Calculated properties

According to r²SCAN, ordered MgHf0.5Ti0.5Rh2 (P4/mmm) (remark: metallic, and in good metals electrons carry most of the heat) has a bulk over shear modulus of 2.08, a longitudinal sound speed of 5.52 km/s, a transverse sound speed of 2.99 km/s, a mean sound speed of 3.33 km/s, a Debye temperature of 401 K and a minimum lattice thermal conductivity of 1.0 W/(m K).
At the r²SCAN level, La2Rh3IrGe4 (P-4m2) shows a states at the Fermi level per eV per atom of its element (La 5d) of 0.69, a states at the Fermi level per eV per atom of its element (La 4f) of 0.096, a states at the Fermi level per eV per atom of its element (Rh 4d) of 0.46, a states at the Fermi level per eV per atom of its element (Ir 5d) of 0.35, a states at the Fermi level per eV per atom of its element (Ge 4s) of 0.034 and a states at the Fermi level per eV per atom of its element (Ge 4p) of 0.24.
According to r²SCAN, SrLa2Mg3 (P4/mmm) has a field gradient Vzz (Sr) of -3.17 ×10²¹ V/m², a field gradient's asymmetry (Sr) of 0.00, a quadrupole coupling size (Sr) of 23.4 MHz, a highest NQR line (Sr) of 3.90 MHz, a field gradient Vzz (La) of 3.19 ×10²¹ V/m² and a field gradient's asymmetry (La) of 0.00.
At the r2SCAN+rVV10 shifted to the HSE06 gap level, HgAl2TeSe3 (P1) shows a refractive index at 589 nm (at 63° from b) of 2.82, a refractive index at 589 nm (at 20° from c) of 2.88 and a refractive index at 589 nm (at 43° from a) of 3.00.
According to r2SCAN+U, K2HgPu3O12 (P-1) has a mean Bader basin volume (K) of 21.9 Å³, a mean Bader basin volume (Hg) of 20.3 Å³, a mean Bader basin volume (Pu) of 13.6 Å³ and a mean Bader basin volume (O) of 16.2 Å³.
At the HSE level, Rb2TlRhF6 (Fm-3m) shows a theoretical least direct gap of 4.38 eV, a theoretical band gap with spin-orbit coupling of 4.14 eV and a theoretical least direct gap with spin-orbit coupling of 4.18 eV.
According to r²SCAN, ScW3B4 (Pmm2) has a unscreened plasma energy of free electrons of 3.59 eV, a least unscreened plasma energy over polarisations of 2.91 eV, a lowest plasmon of 23.83 eV, a sunlight absorbed by an opaque piece of 44 %, a daylight through a 10 nm film of 19 % and a width of hyperbolic range of 0.00 eV.
According to r²SCAN, Pd3Cu3In2 (Pmmm) has a plasma frequency of 5.65 eV, a rms Fermi velocity of 8.37 ×10⁵ m/s, a resistivity times mean free path of 13.7 ×10⁻¹⁶ Ω m², a lowest plasma frequency of 4.71 eV, a highest plasma frequency of 6.47 eV and a resistivity times mean free path along best axis of 10.8 ×10⁻¹⁶ Ω m².
At the HSE level, Pb4AsPCl2 (P2/m) shows a theoretical band gap of 0.00 eV.
At the r²SCAN level, Ba3RhIn (Pm) shows a resistivity times mean free path along worst axis of 65.5 ×10⁻¹⁶ Ω m² and a spin polarisation of current of 11 %.
At the r2SCAN+rVV10 level, ordered Sn0.8Ge0.2Te0.8Se0.2 (R3m) shows a gap slope with pressure of -91.0 meV/GPa, a theoretical gap slope with log volume of 3.19 eV, a theoretical least direct gap slope with log volume of 3.50 eV and a hydrostatic bulk modulus of 35.1 GPa.
At the r²SCAN level, ScIr3B2 (P6/mmm) shows a nearest neighbours (Ir–B) of 2.16 Å and a nearest neighbours (Sc–Sc) of 2.90 Å.
According to r²SCAN, CaAg5F8 (I-4) has a mean Bader basin volume (Ag) of 16.5 Å³, a mean Bader basin volume (Ca) of 10.9 Å³ and a mean Bader basin volume (F) of 12.0 Å³.
At the r²SCAN level, Pd2Au5Zn5 (C2/m) shows a volume of 15.7 Å³ per atom.
According to r²SCAN, V6AlGe (Pm-3) has an absorption of a small sphere in water (400 to 700 nm) of 11 μm²/μm³ and an absorption of a small sphere in water (700 to 1350 nm) of 3.7 μm²/μm³.
According to r²SCAN, TiTaPdPt (P4mm) has a resistivity times mean free path along worst axis of 20.3 ×10⁻¹⁶ Ω m².